With PBE, we obtain for Y3GaI3 (P-31m) a density ρ of 4.55 g/cc, an energy relative to competing phases of 44 meV atom⁻¹, an E_coh per atom of 3.75 eV/atom and a N(E_F) of 0.31 per eV per atom.